DFT results

| Compound | Case | Theory | Remark | Result |
|---|---|---|---|---|
| SiO₂ (amorphous) | reaction Si-O + HF → Si-F + H-O of one molecule with one Si-O bond, at one 1.63 Å bond picked as typical, with the attacked Si bonded to 4 O, and the leaving O to 2 Si at an angle of 126° to the bond | r2SCAN on r2SCAN+rVV10 geometries | the same calculation in r2SCAN+rVV10 missed its lab check on reaction energies; a learned potential made the glass | net reaction energy E_rxn (reference: molecule in vacuum and empty glass matrix, negative values favorable) 0.36 eV |
| hydrogen-transfer step CH₃OH* + Me-amd* → CH₃O* + HMe-amd* over Ir(111) | HMe-amd: N,N'-dimethylacetamidine, Me-amd: N,N'-dimethylacetamidinate | optB88-vdW//rev-vdW-DF2 | not checked against measurements | ΔE_rxn (species adsorbed separately) 0.38 eV |
| decomposition step of surface-bound cyclic CH(CH₂CH₃)CH₂CH₂CH₂CH₂CH₂ to cyclic C(CH₂CH₃)CH₂CH₂CH₂CH₂CH₂ plus adsorbed H on Ru(0001) | - | optB88-vdW//rev-vdW-DF2 | not checked against measurements | ΔE_rxn (species adsorbed separately) 0.27 eV |
| *PH₂ → *PH + *H over Mo(110) | - | optB88-vdW//rev-vdW-DF2 | not checked against measurements | ΔE_rxn (species adsorbed separately) -1.04 eV |
| bare TiN(100) surface | reaction [C4H10O3Si]H* + MoO2Cl2 → [C4H10O3Si]MoOCl2(OH)* at a full inhibitor layer of butyltrihydroxysilane (bound by Si(nBu)(OH)3 → SiC4H11O3* + ½ H2; 5.6 per nm²), 1.78 nm² cell | rev-vdW-DF2//r2SCAN+rVV10 | not checked against measurements | ΔE, separated reactants → adsorbed products 2.32 eV |
| amorphous Si₃N₄ with 4.3×10¹⁴ cm⁻² NH₂ and 4.3×10¹⁴ cm⁻² NH | reaction NH2* + pyrrole → NC4H4* + NH3, 1.16 nm² cell | HSE06-D3(BJ)//r2SCAN+rVV10 | not checked against measurements; its edge-sharing tetrahedra may be unusually reactive; one patch of a glass that a learned potential made; the slab has a lower form | ΔE, separated reactants → adsorbed products -0.62 eV; ΔE_rxn (separated reactants → separated products) -0.42 eV; desorption energy of the gaseous by-product 0.20 eV |
| C₂H₅* → C₂H₄* + H* on the Si-terminated Mo₃Si(110) surface | - | r2SCAN+rVV10//rev-vdW-DF2 | not checked against measurements | ΔE_rxn (species adsorbed separately) 0.74 eV |